Calculated properties

Within r²SCAN, Ru<sub>3</sub>Ga<sub>2</sub>Al (space group Cmmm, orthorhombic) is found to have a shortest Ru–Ga distance of 2.57 angstrom and a shortest Ru–Al distance of 2.59 angstrom.